DFT results

## TaVN2 [P3], neutral vacant vanadium site (site 3 of 3), 36 atoms per supercell
TPSS results
D(E) averaged from about 0.4 eV below to about 0.4 eV above EF: 0.259 states/eV per atom

## ScTaB2 [Pmn21], (110) facet, 8.4 Å thick
GGA-PBEsol results
D(E) averaged from about 0.2 eV below to about 0.2 eV above EF: 0.524 states/eV per atom

## rock-salt lanthanum antimonide [Fm-3m], neutral vacant La site, 32 atoms per supercell
GGA-PBE results
D(E) averaged from about 0.4 eV below to about 0.4 eV above EF: 0.385 states/eV per atom

## CoAg [P-6m2], (11-20) facet, 5.3 Å thick
optB88-vdW results
D(E) averaged from about 0.2 eV below to about 0.2 eV above EF: 1.009 states/eV per atom
spin polarization around the Fermi energy: -61.06 %
highest spin moment of any atom: 1.718 μB